Simulation summary

Calculations on monoclinic TiZrO4Br4 (C2, no. 5) with MACE-MPA-0+D3(BJ) (machine-learned potential) yield a formation energy of -1.65 eV/atom.
With r2SCAN+rVV10+SOC, we obtain for monoclinic Ga4SeS3 (Cm, no. 8) a formation energy of -0.78 eV/atom.
Calculations on trigonal Zr3SSe5 (P3m1, no. 156) with rev-vdW-DF2 (remark: doubtful: it includes the strain energy of another functional's geometry) yield a formation energy of -1.44 eV/atom.
Calculations on triclinic NiK4P2S8 (P-1, no. 2) with PBEsol yield a formation energy of -0.86 eV/atom.
With PET-MAD-S 1.6 (machine-learned potential), we obtain for rhombohedral AlIn3As3N (R3m, no. 160) a formation energy of -0.30 eV/atom.
With r2SCAN+rVV10, we obtain for orthorhombic Sn2H3Br (Cmcm, no. 63) a formation energy of 0.01 eV/atom.
Calculations on orthorhombic Ga2S2Se (Imm2, no. 44) with BEEF-vdW yield a formation energy of -0.68 eV/atom.
With HSE06, we obtain for Ag2Al (P-62m) a formation energy of -0.08 eV/atom.
With MACE-MPA-0 (machine-learned potential), we obtain for monoclinic Nb2GaInMg4N8 (Pm, no. 6) a formation energy of -0.79 eV/atom.
With r2SCAN+rVV10, we obtain for Ba2ZrPbO6 (I4/m) a formation energy of -2.84 eV/atom.
With PBEsol, we obtain for tetragonal Al5CoLa (P4/mmm, no. 123) a formation energy of -0.39 eV/atom.
Calculations on hexagonal LiKSe (P-6m2, no. 187) with r2SCAN yield a formation energy of -1.35 eV/atom.
With r2SCAN, we obtain for RbNaGa2Si2 (P4mm) a formation energy of -0.05 eV/atom.
Calculations on cubic GaRhHfMg (F-43m, no. 216) with PBEsol yield a formation energy of -0.52 eV/atom.
Calculations on orthorhombic Mo2TiB4 (Immm, no. 71) with PET-OMAD-S (machine-learned potential) yield a formation energy of -0.80 eV/atom.
With MACE-MPA-0 (machine-learned potential), we obtain for monoclinic ZrGe2O6 (Cm, no. 8) (remark: doubtful) a formation energy of -2.33 eV/atom.